DFT results

crystal  space group  case  method  remark  result
Zr₈CN₂  C2/m  (010)-oriented surface, 11.5 Å thick layer  HSE  -  N(E) within ~0.2 eV of E_F 0.543 states/eV per atom
Co7Ga3  C2/m  (010) surface, 8.1 Å film  GGA-PBEsol  -  N(E) within ~0.2 eV of E_F 1.117 states/eV per atom; electron spin polarization in an energy window around E_F -59.95 %; maximum atom-resolved spin moment 1.859 μB
Hf5Zn3  P4/mmm  (110) surface, 11.3 Å film  HSE  -  N(E) within ~0.2 eV of E_F 0.631 states/eV per atom
Y4C2Te  R-3m  -  r2SCAN+SOC  -  N(E) within ~0.2 eV of E_F 0.471 states/eV per atom
Fe2Pt3Ni  P4/mmm  -  r²SCAN  -  N(E) within ~0.2 eV of E_F 0.871 states/eV per atom; electron spin polarization in an energy window around E_F -64.97 %; maximum atom-resolved spin moment 3.284 μB
Pd₅Au₄Bi  P4/mmm  (110)-oriented surface, 4.7 Å thick layer  GGA-PBEsol  -  N(E) within ~0.2 eV of E_F 0.698 states/eV per atom
CaY₃  P-6m2  (11-20)-oriented surface, 5.4 Å thick layer  r²SCAN  -  N(E) within ~0.2 eV of E_F 1.910 states/eV per atom
Ru₂RhCoAl₄  R3m  (11-20)-oriented surface, 4.2 Å thick layer  DFT-LDA  -  N(E) within ~0.2 eV of E_F 1.015 states/eV per atom; electron spin polarization in an energy window around E_F -34.05 %; maximum atom-resolved spin moment 1.205 μB
BaCuSe₂  P4/nmm  (001)-oriented surface, 9.4 Å thick layer  HSE  -  N(E) within ~0.2 eV of E_F 0.263 states/eV per atom
RaCrS₂  -  (001) surface slab, roughly 9 angstroms thick, using the ordered phase's crystallographic axes, outermost sulfur atoms replaced by selenium  r²SCAN  -  N(E) within ~0.2 eV of E_F 0.159 states/eV per atom; electron spin polarization in an energy window around E_F 99.99 %; maximum atom-resolved spin moment 3.506 μB
Ti₃Ga  Pm-3m  (111)-oriented surface, 9.2 Å thick layer  r2SCAN+SOC  -  N(E) within ~0.2 eV of E_F 1.316 states/eV per atom
Ba4Sr3Ca2  C2/m  (100) surface, 9.0 Å film  r2SCAN+SOC  -  N(E) within ~0.2 eV of E_F 2.173 states/eV per atom
TaAuAl  P4/nmm  (001)-oriented surface, 8.7 Å thick layer  DFT-LDA  -  N(E) within ~0.2 eV of E_F 0.446 states/eV per atom
NbAu₂  P6/mmm  (10-10)-oriented surface, 12.0 Å thick layer  WC  -  N(E) within ~0.2 eV of E_F 0.867 states/eV per atom
Pd7CuP2  I4/mmm  (100) surface, 3.9 Å film  r²SCAN  doubtful  N(E) within ~0.2 eV of E_F 0.315 states/eV per atom
CrB-type YSi  Cmcm  -  DFT-LDA  -  N(E) within ~0.2 eV of E_F 0.554 states/eV per atom; Fermi velocity averaged over the Fermi surface 4.098 10⁵ m/s
ScNi₂P₂  I4/mmm  -  GGA-PBEsol  -  N(E) within ~0.2 eV of E_F 0.294 states/eV per atom; Hill shear modulus 84.49 GPa; polycrystalline Young's modulus (Hill) 218.3 GPa; elastic stiffness c11 284.2 GPa; elastic stiffness c12 83.29 GPa; elastic stiffness c13 135.4 GPa
Mg₃Ir₂PdIn₃  P-62m  (10-10)-oriented surface, 13.3 Å thick layer  GGA-PBEsol  -  N(E) within ~0.2 eV of E_F 0.422 states/eV per atom
VSn₂Se₆  C2/m  2D form, 2 monolayers  DFT-LDA  -  N(E) within ~0.2 eV of E_F 0.516 states/eV per atom; electron spin polarization in an energy window around E_F 57.71 %; maximum atom-resolved spin moment 0.936 μB
BaNiSi  P4/nmm  (101) surface, 11.1 Å film  r²SCAN  -  N(E) within ~0.2 eV of E_F 0.692 states/eV per atom
ScCoFeGe₂  I-4m2  (100)-oriented surface, 5.8 Å thick layer  DFT-LDA  -  N(E) within ~0.2 eV of E_F 0.919 states/eV per atom; electron spin polarization in an energy window around E_F -20.49 %; maximum atom-resolved spin moment 1.861 μB
Sc₃RuPd₂  P4/mmm  (101)-oriented surface, 9.2 Å thick layer  vdW-DF3-opt2  -  N(E) within ~0.2 eV of E_F 0.658 states/eV per atom
Y5AsSb4  I4/mmm  -  r2SCAN+SOC  -  N(E) within ~0.2 eV of E_F 0.103 states/eV per atom
Mg₅Zn  P-6m2  (11-20)-oriented surface, 4.7 Å thick layer  r²SCAN  doubtful  N(E) within ~0.2 eV of E_F 0.538 states/eV per atom